First-principles data

compound, system, functional, remark, 200 K lattice thermal conductivity [W/mK], 400 K lattice thermal conductivity [W/mK], 600 K lattice thermal conductivity [W/mK]
4H-SiC, "Ga at the C position (GaC), 4H polytype, hexagonal carbon site, q = +2, 3 unpaired spins, without phonon-carrier scattering, defect density 1e20 cm⁻³, orientation-averaged", r²SCAN + T-matrix and Boltzmann transport, this method missed its lab check on dopants that give free carriers; the defect's scattering is probably a little low; leaves out scattering by the defect's spin or reorientation, 265, 125, 87.1